Calculated properties

Q: What does mTASK give for LiSbF6 (Fm-3m, #225) (remark: doubtful)?
A: The direction-averaged hole mass m_h (harmonic mean) is 3.372 m_0.

Q: What does SOGGA give for kesterite CdCu2GeS4 (I-4, #82)?
A: The direction-averaged hole mass m_h (harmonic mean) is 0.231 m_0.